Simulation summary

Task: estimate the r2SCAN meta-GGA result for an In atom (bonded to 4 O; 2.98 Å from the defect) at an O vacancy (charge +2; the missing O was bonded to 1 In and 2 Ga; nearest metals Ga at 1.9 Å, Ga at 2.0 Å, In at 2.6 Å, In at 3.0 Å and Zn at 3.5 Å) in amorphous InGaZnO$_4$ with a low mass density of 5.24 g cm⁻³ (remark: such values missed their lab check, which had only other elements; a learned potential made the glass).
Answer: indium-115 quadrupolar coupling C_Q -160 MHz and asymmetry η$_Q$ of the quadrupole coupling tensor 0.77

Task: estimate the r2SCAN + T-matrix and Boltzmann transport result for the point defect Fe$_{\mathrm{In}}$ in InP (indium monophosphide) (neutral, 5 unpaired electrons, 1e20 defects/cm³) (remark: this method missed its lab check; leaves out scattering by the defect's spin or reorientation).
Answer: mean phonon-defect scattering rate τ⁻¹ at 0.5 THz from the force-constant perturbation V$_K$ alone 0.011 ns⁻¹, mean phonon-defect scattering rate τ⁻¹ at 1 THz from the force-constant perturbation V$_K$ alone 0.28 ns⁻¹, mean phonon-defect scattering rate τ⁻¹ at 1.5 THz from the force-constant perturbation V$_K$ alone 2.5 ns⁻¹, mean phonon-defect scattering rate τ⁻¹ at 2 THz from the force-constant perturbation V$_K$ alone 20 ns⁻¹ and mean phonon-defect scattering rate τ⁻¹ at 3 THz from the force-constant perturbation V$_K$ alone 6.9 ns⁻¹

Q: What does RPBE on rescaled rev-vdW-DF2 geometries give for Si-terminated Mo$_3$Si(110) with one Mo atom 4.1 Å below the surface replaced by In (remark: the same calculation in rev-vdW-DF2 missed its lab check on pure metals)?
A: The energy change on replacing one molybdenum atom with indium drawn from gaseous InH$_3$ less 3/2 H$_2$, the removed atom going to solid molybdenum is 1.22 eV.

Q: What does rev-vdW-DF2 on r2SCAN+rVV10 geometries give for the reaction B-O + H2O → B-OH + H-O of one molecule with one B-O bond in borosilicate glass (BSG) with 4 B atoms per 15 Si atoms (Si$_{30}$B$_8$O$_{72}$ cell) (at one 1.36 Å bond picked as typical, with the attacked B bonded to 3 O, and the leaving O to 1 B and 1 Si at an angle of 150° to the bond) (remark: not checked against measurements; the glass is a bond-switching model)?
A: The energy of the pre-reaction complex relative to the gas-phase molecule and the bare glass is -0.52 eV.